Calculations on HgZn3Si4As8 [P-4] with r²SCANh yield a volume per atom of 22.0 Å3/atom. With HSE06, we obtain for Cs4ZnSnBi2Te2 [P-4m2] a volume per atom of 42.8 Å3/atom. Calculations on RbCuSe [P63/mmc] with r²SCAN+rVV10 yield a volume per atom of 25.5 Å3/atom. With r2SCAN, we obtain for ScZrPd6 [P63/mmc] a volume per atom of 15.9 Å3/atom. Calculations on SbSe [Pbcm] with r²SCAN+rVV10 yield a volume per atom of 28.8 Å3/atom. With r2SCAN, we obtain for CuAl4BSe8 [F-43m] a volume per atom of 19.7 Å3/atom. With r2SCAN, we obtain for Si3H4 [P21/m] a volume per atom of 16.1 Å3/atom. With r2SCAN, we obtain for CaAs2O6 [P63/mcm] a volume per atom of 11.6 Å3/atom. With r²SCAN+U+rVV10, we obtain for VOF2 [Cmcm] a volume per atom of 11.8 Å3/atom. Calculations on ThPt [Cmcm] with r2SCAN yield a volume per atom of 24.7 Å3/atom. With r2SCAN, we obtain for CaZrTa2O2N4 [P1] a volume per atom of 12.3 Å3/atom. With r2SCAN, we obtain for ReGaGe [I4mm] a volume per atom of 14.4 Å3/atom. With r2SCAN, we obtain for V2MoTc [Fm-3m] a volume per atom of 13.9 Å3/atom. With r2SCAN, we obtain for ScHf3C4 [Pm-3m] a volume per atom of 12.5 Å3/atom. Calculations on TlCuO [C2/c] with r²SCAN+U yield a volume per atom of 19.5 Å3/atom. With r2SCAN, we obtain for Tm2SnS5 [Imm2] a volume per atom of 25.4 Å3/atom. Calculations on BaCeSb2 [R-3m] with r²SCAN+rVV10 yield a volume per atom of 36.7 Å3/atom. With r2SCAN, we obtain for CaPt2AuO6 [Cmmm] a volume per atom of 12.3 Å3/atom. With r²SCAN+rVV10, we obtain for HgMoTe2 [P-6m2] a volume per atom of 26.9 Å3/atom. Calculations on Bi2PdGeSb2O12 [P312] with r²SCAN+rVV10 yield a volume per atom of 12.8 Å3/atom. Calculations on Ti2Ta2O9 [P2/m] with r2SCAN yield a volume per atom of 12.7 Å3/atom. With r2SCAN, we obtain for Zn2AuInTe4 [I-4] a volume per atom of 30.8 Å3/atom. With rev-vdW-DF2, we obtain for BaCa2Bi3 [P63/mcm] a volume per atom of 37.7 Å3/atom. With r²SCAN+rVV10, we obtain for LiHgPS4 [I-4] a volume per atom of 21.2 Å3/atom. With r2SCAN, we obtain for LaInP2S6 [P21] a volume per atom of 24.8 Å3/atom. Calculations on Na3B4C4 [P-6m2] with r2SCAN yield a volume per atom of 10.2 Å3/atom. Calculations on V4WO9 [P-1] with r²SCAN+U yield a volume per atom of 12.6 Å3/atom. With HSE06+D3, we obtain for KCd2GaTe4 [I-42m] a volume per atom of 32.3 Å3/atom. Calculations on CaNb5In4 [P4/mmm] with r2SCAN yield a volume per atom of 21.6 Å3/atom. Calculations on K2Pd3Te4 [P6222] with HSE06 yield a volume per atom of 31.0 Å3/atom. With r2SCAN, we obtain for MgTiO2F2 [Cmmm] a volume per atom of 10.7 Å3/atom. Calculations on Hg(NH2)Cl [Pmma] with rev-vdW-DF2 yield a volume per atom of 15.2 Å3/atom.